Computed values

Formula & Symmetry & Case & Functional & N(E) within ~0.4 eV of E$_F$ [states/eV per atom] \\
\hline
Nb$_3$Si$_2$ & P4/mbm & - & TM & 0.586 \\
Zr$_3$Rh$_2$AuAl$_3$ & P-62m & - & HSEsol+SOC & 0.261 \\
Ti2C & I41/amd & Mg substituting for Ti, 1 in 16 & vdW-DF3-opt1 & 0.614 \\
D022 NbAl3 & I4/mmm & Be substituting for Al (site 1 of 2), 16.7% Be & HISS & 0.235 \\